Simulation summary

formula  symmetry  case  functional  remark  result
aminated monoclinic HfO2(001), with 3.8 bridging NH2 and 3.8 bridging OH per nm²  -  F atom (bonded to 2 Hf of the surface) of reacted WF6 (split into F5H2NW (with NH2 from the slab, on Hf and O) and F (on Hf)), coverage 0.95 per nm²  r2SCAN ΔSCF on r2SCAN+rVV10 geometries  not checked against measurements; the surface is metastable, as it has a lower form; other products may be lower  F 1s binding energy shift relative to F bonded to W in gas-phase WF6 -4.12 eV; initial-state contribution to the F 1s core-level shift relative to F bonded to W in gas-phase WF6 -2.90 eV; F 1s core-level shift minus its initial-state part, relative to F bonded to W in gas-phase WF6 -1.22 eV
Si(100)-(2×1):H,NH2 with one of each on every dimer and all NH2 along the same edge of the row  -  F atom (bonded to Si of the surface; one of 3 alike) of reacted ClF3 (split into Cl (on Si) and 3 × F (on Si)), adsorbate coverage of 0.85 per nm²  HSE06 ΔSCF on r2SCAN+rVV10 geometries  not checked against measurements; other products may be lower  ΔBE F 1s vs. gaseous ClF3 reference averaged over 3 F atoms bonded to Cl -3.86 eV
bare (110) face of NiAl  -  F atom (bonded to Al of the surface; one of 2 alike) of reacted ClF3 (split into Cl (on Al and Ni) and 3 × F (on Al)), adsorbate coverage of 1.08 per nm²  r2SCAN ΔSCF on r2SCAN+rVV10 geometries  not checked against measurements; other products may be lower  ΔEB(F 1s) + Φ(adsorbate-free surface), relative to the average over 3 F bonded to Cl in gaseous ClF3 -5.06 eV; initial-state part of the F 1s shift (relative to F bonded to Cl in gaseous ClF3, a mean over 3 such atoms, after adding the adsorbate-free surface's work function) -2.96 eV; final-state (screening) part of the F 1s shift (relative to F bonded to Cl in gaseous ClF3, a mean over 3 such atoms, after adding the adsorbate-free surface's work function) -2.10 eV
4H-SiC  P63mc  vacancy of Si next to interstitial F, 4H polytype, charge -3, on the Si site with 4 C at 1.88 to 1.89 Å, atom: F with 1 C at 1.42 Å, part of the defect  PBEsol ΔSCF on r2SCAN geometries  such values missed their lab check, which had only other elements  F 1s BE shift referenced to the fluorine-on-carbon defect with charge +1 -3.85 eV
bare Al(111)  -  F atom (bonded to C; one of 6 alike) of intact adsorbed hexafluoroacetylacetone (enol), coverage 0.91 per nm²  r2SCAN ΔSCF on r2SCAN+rVV10 geometries  not checked against measurements; the hole is probably overscreened in this small cell  core-level F 1s binding-energy shift (relative to F bonded to C in gaseous Hhfac, a mean over 6 such atoms, after adding the adsorbate-free surface's work function) -2.05 eV; final-state (screening) part of the F 1s shift (relative to F bonded to C in gaseous Hhfac, a mean over 6 such atoms, after adding the adsorbate-free surface's work function) -1.38 eV
pristine wurtzite ZnO(10-10)  -  F atom (in F5Mo; bonded to Mo, and to Zn of the surface; F-Mo 2.01 Å, F-surface Zn 1.94 Å) of reacted MoF6 (split into F5MoO (with O from the slab, on Zn) and F (on Zn)), adsorbate coverage of 0.75 per nm²  r2SCAN ΔSCF on r2SCAN+rVV10 geometries  not checked against measurements; other products may be lower  F 1s binding energy shift relative to F bonded to Mo in gas-phase MoF6 -2.28 eV; initial-state contribution to the F 1s core-level shift relative to F bonded to Mo in gas-phase MoF6 -1.48 eV; F 1s core-level shift minus its initial-state part, relative to F bonded to Mo in gas-phase MoF6 -0.80 eV
bare Ge(100), with buckled dimers (p(2×2))  -  F atom (bonded to C; F-C 1.37 Å; one of 4 alike) of intact adsorbed hexafluorobutadiene, coverage 0.78 per nm²  r2SCAN ΔSCF on r2SCAN+rVV10 geometries  not checked against measurements  F 1s CLS relative to the F atom bonded to C in gas-phase C4F6, d(F–C) 1.31 Å -3.64 eV; initial-state part of the F 1s shift (relative to F bonded to C in gaseous C4F6, F-C 1.31 Å) -1.58 eV; final-state (screening) part of the F 1s shift (relative to F bonded to C in gaseous C4F6, F-C 1.31 Å) -2.06 eV
clean h-La2O3(0001) surface  -  F atom (bonded to 3 La of the surface; F-surface La 2.36 to 2.98 Å) of reacted XeF2 (split into Xe (on La) and 2 × F (on La)), adsorbate coverage of 0.83 per nm²  PBEsol ΔSCF on r2SCAN+rVV10 geometries  not checked against measurements; other products may be lower; a little less sure, as it converged slowly  F 1s binding energy shift relative to F bonded to Xe in gas-phase XeF2 -3.22 eV